Calculated properties

[DFT-r2SCAN] NpRu₂Si₂ (I4/mmm, No. 139), (100) face, thickness t = 6.2 Å: electronic density of states near the Fermi level (within about 0.2 eV) = 0.668 states/eV per atom, spin polarization around the Fermi energy = 30.54 %, largest single-site spin moment (m_max) = 3.880 Bohr magnetons
[vdW-DF-cx] PdNiZnIn (F4̄3m, No. 216), (110) face, thickness t = 10.9 Å: electronic density of states near the Fermi level (within about 0.2 eV) = 0.505 states/eV per atom
[OFR2] RuPt₂ (I4/mmm, No. 139): electronic density of states near the Fermi level (within about 0.2 eV) = 1.418 states/eV per atom, average electron speed at the Fermi level = 3.940 10⁵ m/s
[DFT (LDA)] Mg2Zr2Zn (I4/mmm), (101) surface, 9.3 Å film: electronic density of states near the Fermi level (within about 0.2 eV) = 1.003 states/eV per atom